Calculated properties

| crystal | space group | system | method | remark | electron affinity χ [eV] |
|---|---|---|---|---|---|
| (001) tetragonal YSc2N3 surface | P4/nmm | 13.8 Å thick layer | HSE06 hybrid DFT | - | 2.07 |
| Rb2PdF3Cl | Amm2 | (110) surface, 5.3 Å film | HSE06 hybrid DFT | - | 2.43 |
| (100) tetragonal Rb2AgBiCl6 surface | I4/m | 3.7 Å thick layer | SG4 | - | 5.04 |
| (100) α-cristobalite GeO2 surface | P41212 | 7.5 Å thick layer | DFT (PBEsol) | - | 4.87 |
| BaAg2Te2 | Pnma | (010) surface, 6.9 Å film | r2SCAN meta-GGA | - | 2.96 |
| (11-20) rhombohedral ordered Mg0.4Cd0.6S0.8Se0.2 surface | R3m | 4.1 Å thick layer | r2SCAN meta-GGA | - | 3.52 |
| orthorhombic TiCl2 | Fmm2 | two-dimensional crystal, 4L | DFT-LDA | - | 3.60 |
| (010) orthorhombic Tl3Cd2I7 surface | Pbam | 14.7 Å thick layer | DFT (PBEsol) | - | 3.80 |
| (11-20) hexagonal YH2Cl surface | P6/mmm | 15.2 Å thick layer | r2SCAN meta-GGA | - | 3.39 |
| RhPCl2 | P3m1 | sheet, 1 layer | optB86b-vdW | doubtful | 5.02 |
| CsMoO3 | P21/m | (110) surface, 8.0 Å film | r²SCAN+rVV10 | - | 2.18 |
| (100) tetragonal SrNbNO2 surface | I4cm | 5.5 Å thick layer | vdW-DF2 | - | 1.85 |
| (010) monoclinic ordered Mg0.25Cd0.75S0.25Se0.75 surface | Cm | 6.4 Å thick layer | DFT (PBEsol) | - | 3.91 |
| YCoSn | Pnma | (100) surface, 3.6 Å film | HSE06 hybrid DFT | - | 3.21 |
| Cs2ThCl6 | Fm-3m | (111) surface, 12.3 Å film | HSE06 hybrid DFT | - | 1.36 |
| ordered GaP0.5As0.5 | - | (010)-oriented film, ~14 Å slab cut parallel to the {11-20} planes of the hexagonal parent structure | DFT (PBEsol) | - | 4.36 |
| BaAgI3 | C2/m | (001) surface, 5.1 Å film | HSE06 hybrid DFT | - | 2.50 |
| (001) monoclinic Cd3O2Cl2 surface | P21/c | 8.9 Å thick layer | HSE06 hybrid DFT | - | 4.23 |
| (11-20) rhombohedral ordered AlP0.5Sb0.5 surface | R3m | 10.3 Å thick layer | HSE06 hybrid DFT | - | 4.33 |
| SrTeO4 | P2/c | (001) surface, 10.6 Å film | PBEsol+D3(BJ) | - | 3.99 |
| (100) orthorhombic ordered Hf0.5Zr0.5AsS surface | Imm2 | 3.6 Å thick layer | optB88-vdW | - | 4.14 |
| KNa2Sb | - | (110)-oriented film, thickness ~8 Å, Li replacing the outermost Na atoms | HSE06 hybrid DFT | - | 2.78 |
| LuYO4 | - | (010) film, about 7 Å thick (on the ordered crystal's own axes) | HSE06 hybrid DFT | - | 1.22 |
| (11-20) rhombohedral In3Al2N4As surface | R3m | 7.0 Å thick layer | HSEsol | - | 4.42 |
| (10-11) trigonal Ba2SeH2 surface | P-3m1 | 13.9 Å thick layer | HSE06 hybrid DFT | - | 0.69 |
| (110) orthorhombic Rb3TaSe2Po2 surface | Fmm2 | 21.2 Å thick layer | DFT-LDA | doubtful: the cell isn't fully relaxed | 3.49 |
| (11-20) rhombohedral KTlCl2 surface | R3m | 6.5 Å thick layer | r²SCAN+SOC | - | 2.01 |
| (001) triclinic KCl3 surface | P-1 | 15.2 Å thick layer | DFT-LDA | - | 4.98 |
| (11-20) trigonal TlNiGaF6 surface | P312 | 10.4 Å thick layer | HISS | - | 2.53 |
| monoclinic TiCl3 | C2/c | two-dimensional crystal, 1-layer slab | HSE12s | doubtful: this k-mesh is coarse for a metal | 4.37 |
| In2S2Se | R-3m | sheet, 2 layers | DFT-LDA | doubtful: the cells may differ in a second way, such as a distortion that only some of them made, so their differences needn't come from the stated change | 5.50 |
| Ca3STe2 | P63/mmc | (10-10) surface, 3.7 Å film | optPBE-vdW | - | 3.31 |